DFT results

crystal  system  theory  remark  result
a regular Si-Si bond with added F near the interface of Si4O5N2 on Si(001)  0.1 Å into the amorphous Si4O5N2 from interface 2  HISS  one site in one model; its depth differs with its charge; the same calculation in HSE06 missed its lab check  E_t − E_v (+1/0), Si 0.54 eV
conversion of adsorbed CCHCHCHCC and adsorbed oxygen into adsorbed CCCHCHCC and adsorbed OH on Ir(100)  -  RPBE//rev-vdW-DF2  -  activation energy relative to the separately adsorbed reactants 1.51 eV